| Formula | Space group | System | Theory | Result |
|---|---|---|---|---|
| Mg₃ZnSe₃Te | P1, no. 1 | - | PET-OMat-S+D3(BJ) (machine-learned potential) | volume 26.6 Å³/atom |
| MgZn₃O₄ | P3m1, no. 156 | (112̄0) face, film thickness 8.1 Å | vdW-DF | ionization energy 5.74 eV |
| InGaAs₂ | P3m1, no. 156 | - | PET-OMat-S (machine-learned potential) | volume 26.8 Å³/atom |
| AuIn | P4/mmm, no. 123 | (110) face, film thickness 10.7 Å | DFT (r2SCAN) | density of states within about 0.2 eV of the Fermi level 0.284 states/eV per atom |
| CuAl7 | C2/m | neutral Al vacancy (site 4 of 4), 32-atom cell | DFT (PBEsol) | density of states within about 0.4 eV of the Fermi level 0.381 states/eV per atom |
| As₂Sb₂S₃Te₃ | P1̄, no. 2 | - | PBE+D3(BJ) | volume 25.6 Å³/atom |
| HfGa2 | I41/amd | (001) surface, 12.6 Å film | PET-OMAD-S (machine-learned potential) | surface energy 1.36 J/m2 |
| Si₅C₃Sn₂ | Cm, no. 8 | - | PET-OMat-S (machine-learned potential) | shear modulus (Hill average) 45.20 GPa; Young's modulus (Hill average) 116.1 GPa; highest zone-centre vibration of the computed cell 950.6 cm⁻¹; Poisson's ratio (Hill average) 0.285; longitudinal speed of sound in a polycrystal 5.975 km/s; transverse speed of sound in a polycrystal 3.278 km/s |